{"compound": "orthorhombic BiSc₂WO₈", "space_group": "Cmmm, No. 65", "method": "DFT-r2SCAN", "average Bader charge of Bi [e]": 2.29, "average Bader charge of Sc [e]": 2.15, "average Bader charge of W [e]": 3.15, "average Bader charge of O [e]": -1.22}
{"compound": "monoclinic Rb₃TlCe₂Se₆", "space_group": "C2/m, No. 12", "method": "r2SCAN+rVV10", "average Bader charge of Rb [e]": 0.79, "average Bader charge of Tl [e]": 0.50, "average Bader charge of Ce [e]": 1.86, "average Bader charge of Se [e]": -1.10}
{"compound": "tetragonal Sr₂NiSbN", "space_group": "P4/mmm, No. 123", "method": "DFT-r2SCAN", "average Bader charge of Sr [e]": 1.40, "average Bader charge of Ni [e]": 0.15, "average Bader charge of Sb [e]": -1.50, "average Bader charge of N [e]": -1.45}
{"compound": "cubic CaYPtCu", "space_group": "F4̄3m, No. 216", "method": "DFT-r2SCAN", "average Bader charge of Ca [e]": 1.31, "average Bader charge of Y [e]": 1.65, "average Bader charge of Pt [e]": -2.01, "average Bader charge of Cu [e]": -0.96}
{"compound": "monoclinic Zr₂Co₂Ni", "space_group": "C2/c, No. 15", "method": "DFT-r2SCAN", "average Bader charge of Zr [e]": 1.42, "average Bader charge of Co [e]": -1.00, "average Bader charge of Ni [e]": -0.84}
{"compound": "monoclinic CoZr₄S₈", "space_group": "C2/m, No. 12", "method": "DFT-r2SCAN", "average Bader charge of Co [e]": 0.76, "average Bader charge of Zr [e]": 2.09, "average Bader charge of S [e]": -1.14}
{"compound": "Ba2Ag3Ge", "space_group": "Pmm2", "method": "DFT-r2SCAN", "average Bader charge of Ba [e]": 1.28, "average Bader charge of Ag [e]": -0.58, "average Bader charge of Ge [e]": -0.83}
{"compound": "InGaTiF6", "space_group": "C2", "method": "r2SCAN+U", "average Bader charge of In [e]": 0.91, "average Bader charge of Ga [e]": 0.89, "average Bader charge of Ti [e]": 2.58, "average Bader charge of F [e]": -0.73}
{"compound": "Y5W2C7", "space_group": "Cmmm", "method": "DFT-r2SCAN", "average Bader charge of Y [e]": 1.72, "average Bader charge of W [e]": 0.88, "average Bader charge of C [e]": -1.48}
{"compound": "pyrite-type NiS₂", "method": "DFT-r2SCAN", "average Bader charge of Ni [e]": 0.81, "average Bader charge of S [e]": -0.41}
{"compound": "monoclinic La₄PdO₇", "space_group": "C2/m, No. 12", "method": "DFT-r2SCAN", "average Bader charge of La [e]": 2.10, "average Bader charge of Pd [e]": 0.77, "average Bader charge of O [e]": -1.31}
{"compound": "monoclinic PtRuO₄", "space_group": "P2₁/c, No. 14", "method": "DFT-r2SCAN", "average Bader charge of Pt [e]": 1.73, "average Bader charge of Ru [e]": 1.91, "average Bader charge of O [e]": -0.91}